Simulation summary

When Au4CuY (R3m, #160) is calculated with PBEsol, the elastic tensor component C33 is 202.6 GPa, the elastic tensor component C44 is 38.77 GPa, the directionally averaged bare plasma frequency is 3.337 eV, the basal-plane Drude plasma energy ħω_p is 3.218 eV, the Drude plasma frequency for light polarized along c is 3.562 eV and the direction-averaged ρλ is 20.34 10⁻¹⁶ Ω m².
We ran PBEsol on TiLi2F6 (P-31m, #162) and found that its elastic tensor component C33 is 131.2 GPa, its elastic tensor component C44 is 45.87 GPa, its Poisson's ratio (Voigt–Reuss–Hill average) is 0.236, its polycrystalline longitudinal elastic wave velocity v_l is 6.080 km s⁻¹, its transverse wave speed c_T in a polycrystalline solid is 3.576 km s⁻¹ and its Debye temperature from elastic wave velocities is 545.3 K.